DFT results

r2SCAN predicts that NiCo2AsTe2 (space group #63) has a ΔE_f of -0.06 eV per atom.
r2SCAN predicts that Hf2Au4N (space group #164) (without spin polarization) has a ΔE_f of -0.67 eV per atom.